Calculated properties

1. FePt [Pm-3m]: DFT (r2SCAN) (remark: not the ground state) net moment 1.81 μB/atom; vs observed: FePt (L1_0, P4/mmm): saturation moment per atom 1.7 μB (approximate value, magnetometry)
2. Co2FeAl [Fm-3m], +2.4% biaxial strain in the (110) plane, other dimensions held: DFT-PBEsol net moment 1.24 μB/atom; vs observed: unstrained Co2FeAl (Fm-3m): saturation moment per atom 1.38 μB (at 4.2 or 5 K)
3. NiAlAsSe [R3m], in the unit cell of ZnAlAsSe: HISS (remark: doubtful) net moment 0.40 μB/atom
4. Hf2Mn3Co [R-3m]: GAM net moment 0.98 μB/atom
5. KIn2TiCl6 [R3]: PBEsol+SOC net moment 0.10 μB/atom
6. Rh4NiAg5 [P3m1]: DFT (r2SCAN) (remark: doubtful) net moment 0.16 μB/atom
7. Mn2RuGa [P4/mmm], on the lattice of Mn2FeGa: MS-B86bl net moment 1.70 μB/atom; vs observed: Mn2RuGa (C1b, F-43m): saturation moment per atom 0.1 μB (cubic film)
8. FeNi4Zn2Sn [P4/mmm], in the unit cell of FeIr4Zn2Sn: DFT (LDA) net moment 0.45 μB/atom
9. MgY2Ni9 [R3m]: hybrid DFT (HSE06) net moment 0.27 μB/atom
10. NiOF3 [C2/m], [010] axis strained uniaxially by -1.6%: r²SCAN+rVV10 (remark: doubtful) net moment 0.40 μB/atom
11. VHf3S7Se [P3m1]: hybrid DFT (HSE06) net moment 0.08 μB/atom
12. wolframite-type MnMoO4 [P2/c], -2.25% biaxial strain in the (001) plane, other dimensions held: PBEsol+U net moment 0.83 μB/atom